compound; space group; system; functional; calculated highest occupied to lowest unoccupied eigenvalue gap [eV]
In4GaAl2N7 (indium gallium aluminum nitride); Cm; substitutional mercury impurity at the indium site (Hg(In)) (site 1 of 4), 1 in 8; DD-RSH-CAM; 0.000